We ran r2SCAN+U, with Nd³⁺ and U = 5 eV on NdZr3F15 [R3m] (U: 5, valence: 3) and found that its r2SCAN+U energy of the highest occupied 4f state is -0.4 eV and its position of the lowest unoccupied 4f level (r2SCAN+U) is 6.5 eV.
We ran r2SCAN+U, with Gd³⁺ and U = 5 eV on rhombohedral GdCuO<sub>2</sub> [R-3m] (U: 5, valence: 3) and found that its r2SCAN+U energy of the highest occupied 4f state is -6.1 eV and its position of the lowest unoccupied 4f level (r2SCAN+U) is 5.7 eV.